{"formula": "3C-SiC", "case": "Cu substitutional on C, neutral, 3 unpaired electrons", "xc": "PBEsol (partly with r2SCAN force constants) + T-matrix", "remark": "not checked against measurements; leaves out scattering by the defect's spin or reorientation; from a small supercell, whose images affect the defect strongly", "frequency of the lowest phonon-scattering resonance, sharp or broad, determined from scattering phase shifts [THz]": 3.7}
{"formula": "diamond (C)", "case": "Mo substitutional, charge +1, 1 unpaired electron", "xc": "r2SCAN + T-matrix", "remark": "not checked against measurements; leaves out scattering by the defect's spin or reorientation; rough, as its electronic state depends on the k-points", "frequency of the lowest phonon-scattering resonance, sharp or broad, determined from scattering phase shifts [THz]": 3.9}